Na6VI8 in Fm-3m by r²SCAN+rVV10 => formation energy per atom -1.33 eV atom⁻¹
Rb2SnF6 in Fm-3m by PBE0 => formation energy per atom -2.84 eV atom⁻¹
ScAl in P4/mmm by r2SCAN => formation energy per atom -0.47 eV atom⁻¹
AuTeBr in P21/c by r²SCAN+D4 => formation energy per atom -0.25 eV atom⁻¹
TiMn2Rh4Sb3 in Imm2 by r²SCAN+rVV10 => formation energy per atom -0.62 eV atom⁻¹
L21 Pd2ZrSn by r2SCAN => formation energy per atom -0.75 eV atom⁻¹
PbZr2O6 in P21/c by r2SCAN => formation energy per atom -2.77 eV atom⁻¹
Tl5S2Cl in I4/mcm by r²SCAN+rVV10 => formation energy per atom -0.60 eV atom⁻¹